Calculated properties

DFT-r2SCAN run on a-InGaZnO (In:Ga:Zn = 1:4:1), H atom (of a hydroxyl; nearest O at 0.983 and 1.70 Å; its O has Ga at 1.89 Å (which has 3 O), In at 2.22 Å (6 O)) at an O vacancy holding two H (charge +2; as one H on metal and a hydroxyl; the missing O was bonded to 3 Ga; nearest metals Ga at 1.5 Å, Zn at 2.9 Å, Ga at 3.0 Å, Ga at 3.0 Å and Ga at 3.0 Å) (remark: such values missed their lab check, which had only other elements; a learned potential made the glass; includes a lasting rearrangement of the glass) finished: ²H quadrupole coupling constant C_Q = 0.233 MHz, quadrupole asymmetry parameter η = 0.09
DLPNO-CCSD(T)/CBS//B3LYP-D4 plus ωB97M-V/SMD solvation run on aqueous-phase Si–H bond scission in SiH3-H by water (aided by H3PO4), 3 extra explicit H2O, [etchant] = 1 M, direct route, no adduct (remark: this method missed its lab check; the change with temperature is unreliable) finished: per-bond log10 TST rate (rate in s⁻¹) for 1 M etchant at T = 80 °C = -9.5, per-bond log10 TST rate (rate in s⁻¹) for 1 M etchant at T = 160 °C = -6.8
DFT-PBEsol run on Ca- and W-codoped o-HfO2 (Pca2₁), Ca at 3.12% and W at 3.12% of the cation sublattice, zero stress, single Hf30CaWO64 SQS, lowest-energy unconstrained switching path found, 32 f.u. reversed (remark: not checked against measurements; its saddle is one of uniform reversal) finished: polarisation switching barrier = 52.4 meV per formula unit
DFT-HSE06 run on O vacancy with added N near the interface of monoclinic HfO2(001) on amorphous SiO2, within monoclinic HfO2, 5.9 Å away from interface no. 1 (remark: one site in one model; shallow levels aren't counted; a nearby site is lower; a lower state of another sort isn't counted; a more oxidized form may be more stable) finished: stable charge state with the Fermi level at the VBM of monoclinic HfO2 = 5 e, stable charge state for a Fermi level at the conduction band bottom of monoclinic HfO2 = -1 e